We ran r2SCAN on the 32 In atoms in non-crystalline In–Ga–Zn oxide with [In]:[Ga]:[Zn] = 4:2:3 (defect-free, quenched sample 6) (remark: not checked against measurements; a learned potential made the glass) and found that its rms deviation of per-atom initial-state In 1s shifts from their mean is 0.24 eV, its minimum initial-state In 1s binding energy shift relative to the mean is -0.58 eV and its maximum initial-state In 1s binding-energy shift relative to the mean over these atoms is 0.37 eV. We ran r2SCAN+rVV10 on 2,2,6,6-tetramethyl-3,5-heptanedione (enol) adsorbed on amorphous Al2O3 with 7.2 OH per nm² (2.22 nm² cell) (remark: one patch of a glass that a learned potential made; the slab has a lower form) and found that its minimum O(molecule)–Al(surface) distance is 1.89 Å, its minimum H(molecule)–O(surface) distance is 1.75 Å, its minimum O(molecule)–H(surface) distance is 1.95 Å and its Bader net charge of the adsorbate is -0.02 e. We ran ωB97X-D3(BJ) on gaseous imidazole and found that its carbon–hydrogen bond length is 1.080 Å, its d(C–C) is 1.365 Å, its shortest carbon–nitrogen bond length is 1.308 Å, its longest C-N bond is 1.378 Å and its nitrogen–hydrogen bond length is 1.005 Å. We ran r2SCAN ΔSCF on r2SCAN+rVV10 geometries on a C atom (in C14H17Ru; bonded to H, 2 C and Ru, and to Ru of the surface) of the adsorbed product of the step Ru(EtCp)2 → C14H17Ru* + H* (Ru(EtCp)2 dissociates at a C-H bond of an ethyl's CH3) on (2×2)-O_hcp/Ru(0001) at θ_O = 0.25 (coverage 0.99 per nm²) (remark: not checked against measurements; the product may have lower forms) and found that its C 1s BE shift from Ru(EtCp)2 vapor (reference atom: C bonded to H, 2 C and Ru, with heavy neighbors at 1.43, 1.43 and 2.18 Å), with the work function of the surface before adsorption added is -0.13 eV, its initial-state part of the C 1s shift (relative to C bonded to H, 2 C and Ru in gaseous Ru(EtCp)2, 1.43, 1.43 and 2.18 Å from its heavy neighbours, after adding the adsorbate-free surface's work function) is 1.81 eV and its final-state (screening) part of the C 1s shift (relative to C bonded to H, 2 C and Ru in gaseous Ru(EtCp)2, 1.43, 1.43 and 2.18 Å from its heavy neighbours, after adding the adsorbate-free surface's work function) is -1.94 eV. We ran HSE06 on r2SCAN geometries on Si (Fd-3m) with Tl on 3.12% of the Si sites (1.5×10²¹ cm⁻³) (periodic array of neutral dopants, at the undoped r2SCAN lattice, no spin-orbit coupling) (remark: not checked against measurements) and found that its doping-induced valence band edge shift (aligned at the host cores) is 0.380 eV, its retained spectral weight at the valence band maximum (VBM) is 77 %, its projection of the VBM state onto Tl is 12 %, its conduction-band shift ΔEc relative to the undoped crystal, aligned at the host cores is 0.086 eV, its remaining spectral weight at the bottom of the conduction band is 96 % and its Tl share of the CB edge is 4.4 %. When an adlayer of N(CH3)2 on Si-terminated NbSi2(10-12) (1.53 nm² cell) is calculated with rev-vdW-DF2, the work function at an adsorbate density of 3.9 nm⁻² is 3.46 eV and the Δq_Bader per adsorbate (mean, negative for electron gain) at 3.9 nm⁻² is -0.75 e. We ran HISS on Ti at an interstitial site in 4H-silicon carbide (net spin 2 μB at charge +2 and 3 μB at charge +1) (remark: this method missed its lab check) and found that its transition level ε(2+/1+) measured from the VBM is 2.29 eV and its transition level ε(2+/1+) measured down from the CBM is 1.39 eV. When antipolar orthorhombic (Pbca) HfO2 with Y on 6.25% of the cation sites, compensating vacancies on 1.56% of the O sites and uncompensated vacancies on 3.12% of the O sites (stress-free, one quasi-random Hf30Y2O61 cell) is calculated with PBEsol (remark: not checked against measurements), the shortest axis of the pseudocubic unit cell is 5.021 Å, the intermediate axis length of the pseudocubic unit cell is 5.044 Å and the largest of the three pseudocubic cell lengths is 5.232 Å. We ran r2SCAN on an O atom (bonded to 4 Zn; 3.04 Å from the defect) at an O vacancy holding one H (charge +1; as H on metal; the missing O was bonded to 2 Ga and 2 Zn; nearest metals Zn at 1.8 Å, Zn at 2.0 Å, Ga at 2.5 Å, Zn at 3.0 Å and Ga at 3.0 Å) in amorphous Ga-Zn-O with Ga:Zn = 1:1 (remark: not checked against measurements; a learned potential made the glass; without the cell's charged background, about 0.2 eV higher per unit of positive charge; with the core hole its sign may differ) and found that its initial-state O 1s core-level shift (CLS) from the mean O binding energy in the defect-free film is -0.43 eV and its initial-state chemical shift of the O 1s XPS binding energy from the same atom's defect-free value is -0.12 eV. We ran r2SCAN on an O atom (bonded to 3 In and 1 Zn at 1.99 to 2.28 Å) in amorphous In-Ga-Zn oxide (In:Ga:Zn = 4:1:1) (defect-free, quenched sample 3) (remark: such values missed their lab check; a learned potential made the glass) and found that its NQCC C_Q for ¹⁷O is -1.09 MHz and its electric-field-gradient (EFG) asymmetry η is 0.33. When interstitial Cl in α-AlF3 (R-3c) (with the pure elements as reservoirs) is calculated with HSE06 (remark: a lower state may be missing; the guest may have taken a host atom's site; not checked against measurements), the E_form (EF at midgap) is 4.96 eV, the most stable charge state with the Fermi level at midgap is -1 e, the energy of formation for net charge +3 with the electron chemical potential at the VBM is -1.07 eV and the energy of formation for net charge -1 with the electron chemical potential at the VBM is 10.22 eV. When F replacing O complexed with H at an interstitial site in quartz (silica) (#154) (charge +1, spin 1/2, about C1 symmetry, nucleus: F with 2 Si at 1.73 to 1.79 Å, part of the defect, 3.77 Å from the atom with the most spin) is calculated with HSE06 (remark: this charge is never the stable one; in a test radical the isotropic part was over 25% off the all-electron value), the ¹⁹F isotropic hyperfine interaction A_iso is 3.13 MHz and the axial component b of the fluorine-19 hyperfine interaction (A∥ = a_iso + 2b) is 1.40 MHz. We ran PBEsol on rescaled r2SCAN geometries on a freestanding 3.13 nm (100) film of rhodium aluminide (RhAl) (#221) (21 atomic layers, both faces Al-terminated, 300 K, current along [010]) (remark: not checked against measurements) and found that its ballistic conductance per width G/W at -0.2 eV relative to the Fermi level is 18.0 G₀/nm, its ballistic conductance per width G/W at -0.1 eV relative to the Fermi level is 20.6 G₀/nm, its ballistic conductance per width G/W at +0.1 eV relative to the Fermi level is 24.6 G₀/nm and its ballistic conductance per width G/W at +0.2 eV relative to the Fermi level is 27.5 G₀/nm. We ran r2SCAN on a Ga atom (bonded to 4 O; 2.99 Å from the defect) at interstitial H (charge -1; as H on metal; nearest metals Ga at 1.6 Å, Ga at 2.1 Å, Ga at 3.0 Å, Ga at 3.1 Å and Zn at 3.3 Å) in amorphous Ga-Zn-O with Ga:Zn = 5:1 (remark: not checked against measurements; a learned potential made the glass; usually not the lowest form at this charge; includes a lasting rearrangement of the glass; without the cell's charged background, about 0.2 eV higher per unit of positive charge; with the core hole its sign may differ) and found that its initial-state Ga 1s core-level shift (CLS) from the mean Ga binding energy in the defect-free film is 0.18 eV and its initial-state chemical shift of the Ga 1s XPS binding energy from the same atom's defect-free value is 0.07 eV. When Ru(EtCp)2 adsorbed on Si0.5Ge0.5(100)-(2×1), with one Cl on each dimer atom (coverage 0.82 per nm², intact) is calculated with r2SCAN+rVV10 (remark: the gap nearly closes, so it's sensitive to the cell and method; one random arrangement of the alloy), the sum of the net atomic Bader charges over the adsorbate is 0.06 e and the vacuum level shift upon adsorption is -0.26 eV. When an In atom (bonded to 5 O; 3.73 Å from the defect) at interstitial H (charge -1; as H on metal; nearest metals Zn at 1.7 Å, Zn at 1.7 Å, Ga at 2.8 Å, Zn at 3.0 Å and In at 3.1 Å) in non-crystalline In–Ga–Zn oxide with [In]:[Ga]:[Zn] = 5:1:6 is calculated with HSE06 on r2SCAN geometries (remark: such values missed their lab check, which had only other elements; a learned potential made the glass; usually not the lowest form at this charge), the nuclear quadrupole interaction constant C_Q(¹¹⁵In) is -285 MHz. When the gas-phase reaction W(C6H6)2 → W(C6H6) + C6H6 is calculated with a collision-limit estimate on r2SCAN-D4//PBE0-D3(BJ) with Lindemann falloff (remark: not checked against measurements; a ground state's spin is unsure; the products need a change of spin), the upper bound on the rate constant as log10(k/s⁻¹), 300 °C, 100 Pa N₂ is -15.1. When an O atom (bonded to 1 Ga and 3 Zn at 1.84 to 2.22 Å) in amorphous InGaZnO4 (defect-free, quenched sample 5) is calculated with r2SCAN with semicore states (remark: such values missed their lab check; a learned potential made the glass), the NQCC C_Q for ¹⁷O is -2.29 MHz. When ring-C6 adsorbed on Co/Si-terminated CoSi(100) (ring-C6: a ring of bare carbon atoms) is calculated with rev-vdW-DF2 (remark: this method missed its lab check; the surface itself rearranges), the E_f (vs. CH₄(g), H₂(g)) is 12.46 eV. When a recoiling Si atom in Si (Fd-3m) (bonded to 4 Si, 144-atom cell at 0 K, kicked along [0.83 -0.98 -1], 5° from pointing at a bonded neighbour, on a line that passes 0.2 Å from the Si atom 2.4 Å ahead, one trajectory after a recoil of 14.3 eV) is calculated with r2SCAN molecular dynamics, the time at which the potential energy reaches its maximum is 113.1 fs, the PKA displacement at the potential energy maximum is 0.28 Å and the minimum Si–Si pair separation r_min attained in the simulation box is 1.63 Å. We ran r2SCAN+rVV10 on MoCl5 adsorbed on a full inhibitor layer of bis(dimethylamino)dimethylsilane (bound by SiMe2(NMe2)2 + H* → SiC4H12N* + C2H7N; 2.3 per nm²) on hydroxylated monoclinic ZrO₂(1̄11) with 4.5 bridging OH nm⁻² (1.33 nm² cell) (remark: not checked against measurements; the reference layer relaxed to a lower form) and found that its molecular adsorption energy (negative if bound) is -0.43 eV. When one Ca atom on free-standing monolayer 1H-MoS2 with two neighbouring S vacancies in the upper face is calculated with HSE06+rVV10 on r2SCAN+rVV10 geometries (remark: the same calculation in r2SCAN+rVV10 missed its lab check), the energy at the top of the pass-through barrier, relative to the atom far from the sheet is 1.96 eV and the relative energy of the pass-through transition state (zero: adatom on pristine sheet) is 3.51 eV. We ran scalar-relativistic ωB97M-V on an isolated pair of neutral Cd and Cs atoms (lowest electronic state found, spin-unrestricted) (remark: unlike r2SCAN's) and found that its twice the total spin projection (2S_z) at 0.5 Å is 1. We ran HSE06 on r2SCAN geometries on an extra Cu atom in hydrogenated amorphous silicon, with 10% H (charge 0, mean over cells) (remark: not checked against measurements; a learned potential made the glass; charge or spin leaves the guest in some cells; an electronic state is unsure; a saddle is unconfirmed) and found that its diffusion barrier for 10 Å of travel starting at the global-minimum site is 1.19 eV. We ran r2SCAN+rVV10 on a parallel bilayer of GaS on H-MoTe2 in AbA CaaC stacking (sites lettered from the bottom, anions in capitals, strained to a common lattice) (remark: not checked against measurements) and found that its absolute K-point VBM position (referenced to the vacuum above) is -5.041 eV, its VBM weight on layer 1 from the bottom is 100 %, its VBM weight on layer 2 from the bottom is 0.00 %, its vacuum-aligned CBM at K (top-side vacuum reference) is -3.915 eV, its layer 1 contribution to the CBM (layers counted from the bottom) is 100 % and its layer 2 contribution to the CBM (layers counted from the bottom) is 0.00 %. When a shorted capacitor of polar (Pca21) Hf0.5Zr0.5O2 (111) between Ru(0001) electrodes (6 cation planes thick, ordered alloy, hcp Ru strained to fit the film, abrupt single-domain model, polarization counted from cubic fluorite, with 1/4 O removed for each outermost cation at its top interface, polarized away from the top interface) is calculated with RPBE on r2SCAN+rVV10 geometries (remark: not checked against measurements), the change in conduction band offset at the top electrode relative to the stoichiometric interface is -0.14 eV. When the reaction Ru(EtCp)(NC4H4) → Ru(EtCp)* + NC4H4* (Ru(EtCp)(NC4H4) = (ethylcyclopentadienyl)(pyrrolyl)ruthenium) on bare Mo(110) (1.12 nm² cell) is calculated with optB88-vdW//r2SCAN+rVV10 (remark: r2SCAN+rVV10 missed its lab check on barriers; a higher saddle may lie on the way), the saddle-point energy relative to the isolated reactants is -3.89 eV. When the reaction Al(CH3CH(CH2)CH3)2Br* → Al(CH3CH(CH2)CH3)Br* + CH3CH(CH2)CH3* on Al/Sc-terminated Al3Sc(111) is calculated with rev-vdW-DF2 (remark: this method missed its lab check), the activation energy from the adsorbed reactant is 0.61 eV and the transition-state energy referenced to the vapour-phase reactant is -1.33 eV. When electron-impact ion-pair formation from gas-phase SnH₃Cl giving SnH₂Cl⁺ and H⁻ is calculated with ωB97M-V//ωB97X-D3(BJ) (remark: not checked against measurements), the thermodynamic threshold energy at 0 K is 10.20 eV. We ran r2SCAN+rVV10 with PBEsol's Born charges and ε∞ on perovskite-phase CaTiO₃ with Hf occupying 1 of the Ti sites in 8 formula units (stress-free, space group P1, pseudocubic axes a ≤ b ≤ c, single domain at 0 K and fixed strain) (remark: this method missed its lab check; functionals disagree on how polar it is; the cell is polar, so this may be a frozen ferroelectric's response; r2SCAN+rVV10 overestimates undoped CaTiO3's permittivity) and found that its average static permittivity ⟨εs⟩ is 150, its static relative permittivity along the a axis is 171, its b-axis static dielectric constant is 152 and its static permittivity εc is 128. We ran HSE06 + one-dimensional multiphonon theory on Au replacing Si in beta-silicon nitride (net spin 0 μB at charge -1 and 1 μB at charge -2, in a metastable form at charge -2) (remark: the spin is unsure; from an extrapolated curve; other routes probably dominate; such values missed their lab check badly, and real capture can be far faster) and found that its direct non-radiative multiphonon capture cross-section for holes at room temperature, defect initially in charge state -2 is 1.9e-21 cm², its direct non-radiative multiphonon capture cross-section for holes at 150 K, defect initially in charge state -2 is 1.2e-21 cm², its direct non-radiative multiphonon capture cross-section for holes at 450 K, defect initially in charge state -2 is 5.6e-21 cm², its nonradiative hole capture coefficient at room temperature, direct multiphonon emission, for a centre initially in charge state -2 is 2.2e-14 cm³/s and its Ea(σp) near 300 K, q = -2 before capture is 0.05 eV. When the reaction TiCp(NH)Cl* → TiCp(NH)* + Cl* on N/Ti-terminated TiN(100) is calculated with r2SCAN+rVV10//rev-vdW-DF2 (remark: this method puts whole depositions too far uphill), the energy change of the surface reaction, each species adsorbed on its own is 0.72 eV.